Computed values

amorphous mixed oxide of indium, gallium and zinc in the atomic proportions 2:3:1, In atom (bonded to 5 O; 2.68 Å from the defect) at interstitial H (charge -1; as a hydroxyl; nearest metals In at 2.6 Å, In at 2.7 Å, In at 2.7 Å, In at 2.8 Å and In at 2.9 Å)
functional: r2SCAN
remark: not checked against measurements; a learned potential made the glass; it may ionize in a larger cell; metals trap two of the electrons, and in HSE06 such forms are almost never as stable as charge +1; includes a lasting rearrangement of the glass; without the cell's charged background, about 0.2 eV higher per unit of positive charge; with the core hole its sign may differ
initial-state In 1s binding-energy shift (relative to its element's mean in the defect-free film): -0.17 eV
initial-state In 1s binding-energy shift (relative to the same atom without the defect): 0.01 eV

amorphous mixed oxide of indium, gallium and zinc in the atomic proportions 5:1:3, In atom (bonded to 5 O and 1 H; to 5 O without the defect; 2.27 Å from the defect) at interstitial H (charge -1; as H on metal; nearest metals Zn at 1.7 Å, Zn at 1.9 Å, In at 2.3 Å, Ga at 2.4 Å and Zn at 3.1 Å)
functional: r2SCAN
remark: not checked against measurements; a learned potential made the glass; usually not the lowest form at this charge; without the cell's charged background, about 0.2 eV higher per unit of positive charge; with the core hole its sign may differ
initial-state In 1s binding-energy shift (relative to its element's mean in the defect-free film): 0.03 eV
initial-state In 1s binding-energy shift (relative to the same atom without the defect): 0.20 eV